Computed values

B₂Co₃Lu (space group No. 191); GGA-PBE; formation enthalpy: -0.54 eV atom⁻¹
ZnInAlO4 (space group Imma); MACE-MPA-0+D3(BJ) (machine-learned potential); formation enthalpy: -2.21 eV atom⁻¹
NbO₈TiV₂ (space group No. 71); GGA-PBEsol; formation enthalpy: -2.69 eV atom⁻¹
B₆Y (space group No. 221); GGA-PBE; formation enthalpy: -0.40 eV atom⁻¹
CoRuTa₄ (space group No. 123); r²SCAN (remark: doubtful: it includes the strain energy of another functional's geometry); formation enthalpy: 0.25 eV atom⁻¹
WMoGeSi3 (space group Cm); revPBE (remark: doubtful: it includes the strain energy of another functional's geometry); formation enthalpy: -0.27 eV atom⁻¹
AlGa₂InSb₄ (space group No. 6); GGA-PBE; formation enthalpy: -0.14 eV atom⁻¹
HgInO (space group No. 67); PBE+D3; formation enthalpy: -0.17 eV atom⁻¹